DFT results

Crystal; Space group; Case; Method; Remark; Result
zinc diselenite; Pbcn, no. 60; substitutional Cl impurity at the O site (site 1 of 3), substituted fraction x = 1/20; PBEsol; -; "a-axis lattice constant 6.779 angstrom; unit-cell parameter b 10.41 angstrom; unit-cell parameter c 6.301 angstrom; ⟨d⟩ from the doped site to its 2 NNs 2.535 angstrom; relative variation of the volume per atom 4.052 %"
beta-TaNO; -; (001) facet, 10.2 Å thick; r2SCAN; doubtful: it includes the strain energy of another functional's geometry; E_surf 1.8 J m⁻²
NbWSe₂Te₂; P3m1, no. 156; neutral Te-on-Nb antisite defect, relative to the pure elements, supercell of 24 atoms; PET-OMat-S (machine-learned potential); doubtful: it includes the strain energy of another functional's geometry; E_f 3.5 eV
titanium molybdenum nitride TiMoN₂; P6₃/mmc, no. 194; (11-20) facet, 4.3 Å thick; r2SCAN; doubtful: it includes the strain energy of another functional's geometry; E_surf 2.6 J m⁻²
rock-salt ZrN; Fm-3m; (110) surface, 11.4 Å film; PBE; -; mean density of states in a window of roughly ±0.2 eV centred on EF 0.425 states/eV per atom
intermetallic CrFeNiCu; P4mm, no. 99; (110) facet, 3.4 Å thick; PBEsol; -; magnetic moment per atom 0.8 μB/atom
ordered ZrS₁.₅Se₀.₅; P3m1, no. 156; neutral Zr self-interstitial, relative to the pure elements, supercell of 24 atoms; PET-OMat-S (machine-learned potential); doubtful: it includes the strain energy of another functional's geometry; E_f -3.9 eV
cobalt hafnium silicide Co₂HfSi₂; I4/mmm, no. 139; (100) facet, 7.4 Å thick; PBE; doubtful: it includes the strain energy of another functional's geometry; E_surf 2.6 J m⁻²
3C-SiC; F-43m; Ga substituting for Si, 1 in 16; WC; doubtful: it includes the strain energy of another functional's geometry; substitution energy 2.7 eV
RuCoAl2; R-3m; -; r2SCAN+rVV10; doubtful: it includes the strain energy of another functional's geometry; E_form -0.6 eV/atom
Ag₂HgSiTe₄; I-42m, no. 121; (100) facet, 6.3 Å thick; r2SCAN; -; E_surf 0.3 J m⁻²
In3AlP4; Cm; -; SevenNet-l3i5 (machine-learned potential); -; E_form -0.3 eV/atom
Pb₄C₃Ge; P3m1, no. 156; (11-20) facet, 9.8 Å thick; PBE; doubtful: the gap is so narrow that the bands may be crossed or inverted; calculated E_gap 0.1 eV
α-germanium(II) telluride; -; (11-20) facet, 4.2 Å thick; LDA; doubtful: it includes the strain energy of another functional's geometry; E_surf 0.4 J m⁻²
intermetallic RuCuAl₄; I422, no. 97; -; PET-MAD-S 1.6 (machine-learned potential); doubtful: the cell is unstable against strain in DFT; C44 70.05 GPa
intermetallic Pd₃Ga₇; Im-3m, no. 229; neutral Ga vacancy (4-fold site), 40-atom simulation cell; r2SCAN; -; "avg. 1NN radial relaxation around the defect (+ outward, − inward) 0.070 angstrom; maximum displacement of a host atom from its unrelaxed position 0.295 angstrom"
OsSbS; P2₁/c, no. 14; (001) facet, 5.8 Å thick; PBEsol; -; work function Φ 4.7 eV
Ta; -; (111) film, about 10 Å thick, with Fe for the outermost Ta; PBEsol; -; magnetic moment per atom 0.2 μB/atom
tantalum niobium nitride Ta₅NbN₆; P-62m, no. 189; -; RPBE; -; calculated E_gap 0.0 eV
bismuth selenide iodide; Pnma, no. 62; substitutional Te impurity at the I site, substituted fraction x = 1/8; r2SCAN+D3(BJ); -; "a-axis lattice constant 8.822 angstrom; unit-cell parameter b 4.242 angstrom; unit-cell parameter c 10.59 angstrom; ⟨d⟩ from the doped site to its 2 NNs 3.124 angstrom; relative variation of the volume per atom -0.589 %"
K2NaN9; C2/m; -; LDA; doubtful: it includes the strain energy of another functional's geometry; E_form -0.3 eV/atom
ordered WS₁.₅Te₀.₅; Pmc2₁, no. 26; freestanding sheet, 1L; r2SCAN+D3(BJ); -; cleavage energy 0.5 J m⁻²
L10 NiFe; P4/mmm; neutral Ni-on-Fe antisite, 32-atom cell, Fe-rich; MACE-MPA-0 (machine-learned potential); -; E_f 0.0 eV
In2SeS; C2/m; sheet, 1 layer; PBE+D3(BJ); -; E_form -0.4 eV/atom
ordered Al₀.₅Ga₀.₅As; Cm, no. 8; neutral As vacancy (site 4 of 4), 36-atom simulation cell; LDA; -; "calculated largest gap near EF 0.436 eV; calculated HOMO-LUMO gap 0.000 eV"
intermetallic YHg; Pm-3m, no. 221; (110) facet, 7.8 Å thick; PBEsol; -; E_surf 1.0 J m⁻²
intermetallic CoNiAl₂; P2₁, no. 4; (001) facet, 9.1 Å thick; PBE; -; mean density of states in a window of roughly ±0.2 eV centred on EF 0.628 states/eV per atom
mercury magnesium zinc selenide Hg₂Mg₃ZnSe₆; P1, no. 1; -; RPBE; -; average volume per atom 29 Å^3/atom
CdZnAlGa₃O₈; Cm, no. 8; -; MACE-MPA-0 (machine-learned potential); -; "Voigt–Reuss–Hill shear modulus 71.02 GPa; Hill-averaged Young's modulus 187.4 GPa; highest Γ-point phonon frequency of the simulation cell 667.2 cm-1; mixing enthalpy with respect to C2/m CdZnGa₄O₈ and C2/m CdZnAl₄O₈ 8.243 meV atom⁻¹"
titanium tantalum silicide TiTaSi₄; Amm2, no. 38; substitutional Ge impurity at the Si site (site 4 of 4), Ge doping level: 8.33%; r2SCAN; -; mean density of states in a window of roughly ±0.4 eV centred on EF 0.400 states/eV per atom
KNa3Te2; P-4m2; -; SCAN; -; E_form -1.1 eV/atom
cubic dipotassium hexabromoplatinate; Fm-3m, no. 225; (111) facet, 17.3 Å thick; PW91; -; E_vac − E_CBM 5.0 eV